{"compound": "gaseous CoH2", "system": "name: cobalt dihydride", "method": "ωB97M-V//ωB97X-D3(BJ)", "remark": "not checked against measurements; lacks the spin-orbit correction", "vertical ionization energy [eV]": 10.13}
{"compound": "gaseous Pb(OH)4", "system": "name: tetrahydroxolead", "method": "PBE0-D3(BJ)//ωB97X-D3(BJ)", "remark": "not checked against measurements", "vertical ionization energy [eV]": 10.84, "adiabatic ionization energy [eV]": 10.18, "vertical electron affinity [eV]": 1.40, "adiabatic electron affinity [eV]": 2.25, "anion vertical detachment energy [eV]": 3.37}
{"compound": "gaseous RuF3(OH)", "system": "name: trifluoro(hydroxo)ruthenium", "method": "CCSD(T)//ωB97X-D3(BJ)", "remark": "not checked against measurements; a ground state's spin is unsure", "vertical ionization energy [eV]": 11.86, "adiabatic ionization energy [eV]": 10.61, "vertical electron affinity [eV]": 3.73, "adiabatic electron affinity [eV]": 4.07}
{"compound": "gaseous InMe(iPr)", "system": "name: isopropyl(methyl)indium", "method": "ωB97M-V//ωB97X-D3(BJ)", "remark": "not checked against measurements", "vertical ionization energy [eV]": 6.64, "adiabatic ionization energy [eV]": 5.70, "vertical electron affinity [eV]": 0.89, "adiabatic electron affinity [eV]": 1.28, "anion vertical detachment energy [eV]": 1.48}
{"compound": "gaseous Ta(NtBu)H", "system": "name: (tert-butylimido)hydridotantalum", "method": "B2GP-PLYP-D3(BJ)//ωB97X-D3(BJ)", "remark": "not checked against measurements; a ground state's spin is unsure; lacks the spin-orbit correction", "vertical ionization energy [eV]": 6.48, "adiabatic ionization energy [eV]": 6.38}
{"compound": "gaseous SnMe3(OMe)", "system": "name: methoxotrimethyltin", "method": "PBE0-D3(BJ)//ωB97X-D3(BJ)", "remark": "not checked against measurements", "vertical ionization energy [eV]": 8.84, "adiabatic ionization energy [eV]": 8.38}
{"compound": "gaseous Co(CO)(NO)", "system": "name: carbonyl(nitrosyl)cobalt", "method": "CCSD(T)//ωB97X-D3(BJ)", "remark": "not a one-electron transition, so may not be a spectrum's first strong band", "vertical ionization energy [eV]": 7.50}
{"compound": "gaseous CrH", "system": "name: chromium monohydride", "method": "PBE0-D3(BJ)//ωB97X-D3(BJ)", "remark": "not checked against measurements", "vertical ionization energy [eV]": 7.77, "adiabatic ionization energy [eV]": 7.75, "vertical electron affinity [eV]": 0.35}
{"compound": "gaseous BF2(OH2)", "system": "name: aquadifluoroboron", "method": "ωB97M-V//ωB97X-D3(BJ)", "remark": "not checked against measurements", "vertical ionization energy [eV]": 7.93, "adiabatic ionization energy [eV]": 5.61, "vertical electron affinity [eV]": 0.14, "adiabatic electron affinity (the anion is in loosely held pieces) [eV]": 1.65, "anion vertical detachment energy (the anion is in loosely held pieces) [eV]": 2.43}
{"compound": "gaseous GeH3(OtBu)", "system": "name: (tert-butoxy)germane", "method": "r2SCAN-D4//ωB97X-D3(BJ)", "remark": "not checked against measurements", "vertical ionization energy [eV]": 9.25, "adiabatic ionization energy [eV]": 8.78}
{"compound": "gaseous pyrazine", "method": "CCSD(T)//ωB97X-D3(BJ)", "vertical ionization energy [eV]": 9.68, "adiabatic ionization energy [eV]": 9.31}
{"compound": "gaseous MoCl2Br", "system": "name: bromodichloromolybdenum", "method": "CCSD(T)//ωB97X-D3(BJ)", "remark": "not checked against measurements", "vertical ionization energy [eV]": 8.99, "adiabatic ionization energy [eV]": 8.86, "vertical electron affinity [eV]": 1.87, "adiabatic electron affinity [eV]": 2.58, "anion vertical detachment energy [eV]": 3.15}
{"compound": "gaseous HfH4", "system": "name: hafnium tetrahydride", "method": "B2GP-PLYP-D3(BJ)//ωB97X-D3(BJ)", "remark": "not checked against measurements", "vertical ionization energy [eV]": 11.01, "adiabatic ionization energy (the cation is rearranged) [eV]": 8.86, "vertical electron affinity [eV]": 0.17, "adiabatic electron affinity [eV]": 0.39, "anion vertical detachment energy [eV]": 0.78}
{"compound": "gaseous GaMe2", "system": "name: dimethylgallium", "method": "ωB97M-V//ωB97X-D3(BJ)", "remark": "not checked against measurements", "vertical ionization energy [eV]": 6.99, "adiabatic ionization energy [eV]": 5.89, "vertical electron affinity [eV]": 0.55, "adiabatic electron affinity [eV]": 0.98, "anion vertical detachment energy [eV]": 1.26}
{"compound": "gaseous SiMe2Ph", "system": "name: dimethyl(phenyl)silicon", "method": "PBE0-D3(BJ)//ωB97X-D3(BJ)", "remark": "not checked against measurements", "vertical ionization energy [eV]": 6.84, "adiabatic ionization energy [eV]": 5.92, "vertical electron affinity [eV]": 0.58, "adiabatic electron affinity [eV]": 1.02, "anion vertical detachment energy [eV]": 1.55}
{"compound": "gaseous CoCp(NH3)", "system": "name: ammine(cyclopentadienyl)cobalt", "method": "ωB97M-V//ωB97X-D3(BJ)", "remark": "not checked against measurements", "vertical ionization energy [eV]": 5.74, "adiabatic ionization energy [eV]": 5.77}